DFT results

- bare Co(0001), reaction [C4H9S]* + MoO2Cl2 → Cl* + [C4H9S]MoO2Cl at a full inhibitor layer of butanethiol (bound by BuSH → C4H9S* + ½ H2; 6.1 per nm²), 1.47 nm² cell: rev-vdW-DF2//r²SCAN+rVV10 (remark: not checked against measurements) reaction energy from the separated reactants to the adsorbed products 0.95 eV
- the reaction CH2NH* → CHNH* + H* on Si-terminated PtSi(011) (axes b < a < c): optB88-vdW//rev-vdW-DF2 (remark: not checked against measurements) reaction energy with each species adsorbed separately 0.44 eV
- bond-breaking step HCHO* → HCO* + hydrogen adatom on iridium (111) with a preadsorbed CH density of 3.9 nm⁻², lateral cell area: 1.03 nm²: optB88-vdW//rev-vdW-DF2 (remark: not checked against measurements) reaction energy with each species adsorbed separately -0.53 eV
- the reaction CCN* → C2* + N* on Al/Sc-terminated Al3Sc(111): rev-vdW-DF2 (remark: not checked against measurements; the surface itself rearranges) reaction energy with each species adsorbed separately -0.43 eV
- fluorinated w-ZnO(10-10) (11.9 F/nm²), ligand transfer F* + Zn(CH3)2 → CH3* + ZnF(CH3), which hands CH3 to a top Zn atom (originally bonded to 4 F and 1 O), A = 1.34 nm² per surface cell: ωB97M-V//r²SCAN+rVV10 (remark: not checked against measurements; the surface is metastable, as it has a lower form) net reaction energy including product desorption, relative to the separated reactants, for the lowest-energy surface form found 0.34 eV
- methylated a-SiO2 representing SiOCH, with surface densities of 2.8 nm⁻² for Si-CH3 and 1.4 nm⁻² for OH, reaction [C4H10O3Si]H* + RuO4 → [C4H10O3Si]ORuO2(OH)* at a full inhibitor layer of butyltrihydroxysilane (bound by Si(nBu)(OH)3 → SiC4H11O3* + H*; 2.8 per nm²), slab cell with a surface area of 1.45 nm²: optB88-vdW//r²SCAN+rVV10 (remark: not checked against measurements; one patch of a glass that a learned potential made; the slab may have a lower form) reaction energy from the separated reactants to the adsorbed products -0.90 eV
- the reaction Al(N(CH3)2)3Cl* → Al(N(CH3)2)2Cl* + N(CH3)2* on Al-terminated Al3Ti(110): RPBE//rev-vdW-DF2 (remark: this method puts whole depositions too far uphill) reaction energy with each species adsorbed separately -1.10 eV
- the reaction CH3CHCH2* → CH3CHCH* + H* on Co/Si-terminated CoSi(100): optB88-vdW//rev-vdW-DF2 (remark: not checked against measurements) reaction energy with each species adsorbed separately 0.11 eV